DFT results

r2SCAN meta-GGA predicts that tetragonal Ti$_2$FeCo [P4/mmm] has an interband part of Im ε(ω) at a photon energy of 0.5 eV of 15, an interband part of Im ε(ω) at a photon energy of 0.75 eV of 17, an interband part of Im ε(ω) at a photon energy of 1 eV of 20, an interband part of Im ε(ω) at a photon energy of 1.25 eV of 19, an interband part of Im ε(ω) at a photon energy of 1.5 eV of 22 and an interband part of Im ε(ω) at a photon energy of 2 eV of 24.
r2SCAN meta-GGA predicts that MgRhSn [F-43m] has an interband part of Im ε(ω) at a photon energy of 0.5 eV of 28, an interband part of Im ε(ω) at a photon energy of 0.75 eV of 43, an interband part of Im ε(ω) at a photon energy of 1 eV of 28, an interband part of Im ε(ω) at a photon energy of 1.25 eV of 14, an interband part of Im ε(ω) at a photon energy of 1.5 eV of 7.9 and an interband part of Im ε(ω) at a photon energy of 2 eV of 9.2.
r2SCAN meta-GGA gives tetragonal V$_2$FePtN [P4/mmm] an interband part of Im ε(ω) at a photon energy of 3 eV of 15 and an interband part of Im ε(ω) at a photon energy of 5 eV of 8.9.
r2SCAN meta-GGA gives cubic Sr$_6$Ag$_{16}$N [Im-3m] an interband part of Im ε(ω) at a photon energy of 3 eV of 4.3 and an interband part of Im ε(ω) at a photon energy of 5 eV of 3.8.
r2SCAN meta-GGA predicts that tetragonal HfTaSn [I4/mmm] has an interband part of Im ε(ω) at a photon energy of 0.5 eV of 47, an interband part of Im ε(ω) at a photon energy of 0.75 eV of 43, an interband part of Im ε(ω) at a photon energy of 1 eV of 34, an interband part of Im ε(ω) at a photon energy of 1.25 eV of 26, an interband part of Im ε(ω) at a photon energy of 1.5 eV of 23 and an interband part of Im ε(ω) at a photon energy of 2 eV of 19.
r²SCAN+rVV10 gives Y3BiSe2 [P-3m1] an interband part of Im ε(ω) at a photon energy of 3 eV of 6.9 and an interband part of Im ε(ω) at a photon energy of 5 eV of 6.7.
r2SCAN meta-GGA gives tetragonal Sr$_5$Ag$_4$In [P4/mmm] an interband part of Im ε(ω) at a photon energy of 0.5 eV of 44, an interband part of Im ε(ω) at a photon energy of 0.75 eV of 25, an interband part of Im ε(ω) at a photon energy of 1 eV of 13, an interband part of Im ε(ω) at a photon energy of 1.25 eV of 8.2, an interband part of Im ε(ω) at a photon energy of 1.5 eV of 5.9 and an interband part of Im ε(ω) at a photon energy of 2 eV of 8.0.
r2SCAN meta-GGA predicts that tetragonal TaVRu [P4/nmm] has an interband part of Im ε(ω) at a photon energy of 3 eV of 28 and an interband part of Im ε(ω) at a photon energy of 5 eV of 12.
r2SCAN meta-GGA predicts that tetragonal Ba$_2$BiCuO$_6$ [I4/mmm] has an interband part of Im ε(ω) at a photon energy of 0.5 eV of 5.8, an interband part of Im ε(ω) at a photon energy of 0.75 eV of 8.3, an interband part of Im ε(ω) at a photon energy of 1 eV of 14, an interband part of Im ε(ω) at a photon energy of 1.25 eV of 20, an interband part of Im ε(ω) at a photon energy of 1.5 eV of 17 and an interband part of Im ε(ω) at a photon energy of 2 eV of 6.2.
r2SCAN meta-GGA gives tetragonal Pt$_9$AuSn$_2$ [P4/mmm] an interband part of Im ε(ω) at a photon energy of 0.5 eV of 52, an interband part of Im ε(ω) at a photon energy of 0.75 eV of 43, an interband part of Im ε(ω) at a photon energy of 1 eV of 28, an interband part of Im ε(ω) at a photon energy of 1.25 eV of 33, an interband part of Im ε(ω) at a photon energy of 1.5 eV of 45 and an interband part of Im ε(ω) at a photon energy of 2 eV of 32.
r2SCAN meta-GGA gives W3Mo4 [I4/mmm] an interband part of Im ε(ω) at a photon energy of 3 eV of 25 and an interband part of Im ε(ω) at a photon energy of 5 eV of 26.
r2SCAN meta-GGA predicts that La3Ni6Zn2 [Im-3m] has an interband part of Im ε(ω) at a photon energy of 0.5 eV of 68, an interband part of Im ε(ω) at a photon energy of 0.75 eV of 59, an interband part of Im ε(ω) at a photon energy of 1 eV of 43, an interband part of Im ε(ω) at a photon energy of 1.25 eV of 38, an interband part of Im ε(ω) at a photon energy of 1.5 eV of 37 and an interband part of Im ε(ω) at a photon energy of 2 eV of 27.
r²SCAN+rVV10 predicts that monoclinic Cu$_2$Sb$_2$S$_5$ [C2/m] has an interband part of Im ε(ω) at a photon energy of 0.5 eV of 20, an interband part of Im ε(ω) at a photon energy of 0.75 eV of 13, an interband part of Im ε(ω) at a photon energy of 1 eV of 8.3, an interband part of Im ε(ω) at a photon energy of 1.25 eV of 7.7, an interband part of Im ε(ω) at a photon energy of 1.5 eV of 5.9 and an interband part of Im ε(ω) at a photon energy of 2 eV of 4.9.
r2SCAN meta-GGA predicts that orthorhombic Sc$_4$As$_3$S [Cmmm] has an interband part of Im ε(ω) at a photon energy of 0.5 eV of 2.3, an interband part of Im ε(ω) at a photon energy of 0.75 eV of 1.3, an interband part of Im ε(ω) at a photon energy of 1 eV of 3.0, an interband part of Im ε(ω) at a photon energy of 1.25 eV of 5.7, an interband part of Im ε(ω) at a photon energy of 1.5 eV of 7.3 and an interband part of Im ε(ω) at a photon energy of 2 eV of 8.7.
r2SCAN meta-GGA predicts that monoclinic K$_2$Cu$_2$MgSe$_4$ [C2/m] has an interband part of Im ε(ω) at a photon energy of 0.5 eV of 17, an interband part of Im ε(ω) at a photon energy of 0.75 eV of 4.7, an interband part of Im ε(ω) at a photon energy of 1 eV of 2.7, an interband part of Im ε(ω) at a photon energy of 1.25 eV of 1.8, an interband part of Im ε(ω) at a photon energy of 1.5 eV of 1.7 and an interband part of Im ε(ω) at a photon energy of 2 eV of 0.70.
r²SCAN+rVV10 gives trigonal Ba$_3$Cu$_2$Zn$_2$Sb$_4$ [P-3m1] an interband part of Im ε(ω) at a photon energy of 0.5 eV of 0.32, an interband part of Im ε(ω) at a photon energy of 0.75 eV of 0.31, an interband part of Im ε(ω) at a photon energy of 1 eV of 0.39, an interband part of Im ε(ω) at a photon energy of 1.25 eV of 1.3, an interband part of Im ε(ω) at a photon energy of 1.5 eV of 5.8 and an interband part of Im ε(ω) at a photon energy of 2 eV of 18.
r2SCAN meta-GGA predicts that rhombohedral Fe$_6$CoRu [R-3m] has an interband part of Im ε(ω) at a photon energy of 3 eV of 17 and an interband part of Im ε(ω) at a photon energy of 5 eV of 6.8.
r2SCAN meta-GGA gives tetragonal Ru$_2$NbAl [P4/mmm] an interband part of Im ε(ω) at a photon energy of 3 eV of 30 and an interband part of Im ε(ω) at a photon energy of 5 eV of 12.
r2SCAN meta-GGA gives tetragonal CaMgRhGe$_2$ [I-4m2] an interband part of Im ε(ω) at a photon energy of 0.5 eV of 54, an interband part of Im ε(ω) at a photon energy of 0.75 eV of 42, an interband part of Im ε(ω) at a photon energy of 1 eV of 23, an interband part of Im ε(ω) at a photon energy of 1.25 eV of 15, an interband part of Im ε(ω) at a photon energy of 1.5 eV of 14 and an interband part of Im ε(ω) at a photon energy of 2 eV of 10.
r2SCAN meta-GGA predicts that cubic Ca$_{12}$PdZn$_6$ [Im-3] has an interband part of Im ε(ω) at a photon energy of 0.5 eV of 104, an interband part of Im ε(ω) at a photon energy of 0.75 eV of 52, an interband part of Im ε(ω) at a photon energy of 1 eV of 28, an interband part of Im ε(ω) at a photon energy of 1.25 eV of 19, an interband part of Im ε(ω) at a photon energy of 1.5 eV of 17 and an interband part of Im ε(ω) at a photon energy of 2 eV of 7.4.
r2SCAN meta-GGA predicts that hexagonal Fe$_3$Ge$_2$ [P-6m2] has an interband part of Im ε(ω) at a photon energy of 3 eV of 12 and an interband part of Im ε(ω) at a photon energy of 5 eV of 11.
r2SCAN meta-GGA gives Ta3Nb3Pd2 [C2/m] an interband part of Im ε(ω) at a photon energy of 0.5 eV of 101, an interband part of Im ε(ω) at a photon energy of 0.75 eV of 65, an interband part of Im ε(ω) at a photon energy of 1 eV of 53, an interband part of Im ε(ω) at a photon energy of 1.25 eV of 43, an interband part of Im ε(ω) at a photon energy of 1.5 eV of 36 and an interband part of Im ε(ω) at a photon energy of 2 eV of 28.
r2SCAN meta-GGA predicts that orthorhombic FePd$_4$Ag [Pmmm] has an interband part of Im ε(ω) at a photon energy of 0.5 eV of 51, an interband part of Im ε(ω) at a photon energy of 0.75 eV of 45, an interband part of Im ε(ω) at a photon energy of 1 eV of 38, an interband part of Im ε(ω) at a photon energy of 1.25 eV of 36, an interband part of Im ε(ω) at a photon energy of 1.5 eV of 36 and an interband part of Im ε(ω) at a photon energy of 2 eV of 22.
r2SCAN meta-GGA predicts that rhombohedral La$_2$Mg$_2$Zn$_{15}$ [R-3m] has an interband part of Im ε(ω) at a photon energy of 3 eV of 13 and an interband part of Im ε(ω) at a photon energy of 5 eV of 5.4.